Compound & System & Method & Remark & Result \\
\hline
unsupported (101) nanosheet comprising 4 cationic layers of orthorhombic Pca21-ZrO$_2$ & polar axis c, with 1 × (F⁻ added on the positive face and O replaced by F on the negative face) per 37 Å² cell & HSE06 on r2SCAN+rVV10 geometries & this method missed its lab check; the k-mesh can miss a band edge & ionisation energy (from the bulk band edge, polarization's positive face) 7.91 eV; ionisation energy (from the bulk band edge, polarization's negative face) 8.61 eV \\
substrate-free HfO$_2$ film 12 cation layers thick, cut parallel to the (100) plane of the tetragonal P42/nmc crystal & indexed on a 3.6 × 3.6 × 5.2 Å cell, bare & r2SCAN+rVV10 & the same calculation in HSE06 missed its lab check; it may have no barrier to the lower form; only metastable; the k-mesh can miss a band edge & ionisation energy (from the bulk band edge, face with the higher vacuum level) 7.17 eV; ionisation energy (from the bulk band edge, face with the lower vacuum level) 6.20 eV \\
vacuum-separated Hf$_{0.5}$Zr$_{0.5}$O$_2$ (-111) slab containing 8 cation layers and constructed from the monoclinic structure (space group P21/c) & Hf and Zr in alternate planes, with 4 × (O replaced by 2 F) on each face per 44 Å² cell & one-shot HSE06 on r2SCAN+rVV10 orbitals and geometries & this method missed its lab check; the k-mesh can miss a band edge & ionisation energy (from the bulk band edge, face with the higher vacuum level) 10.66 eV; ionisation energy (from the bulk band edge, face with the lower vacuum level) 10.34 eV \\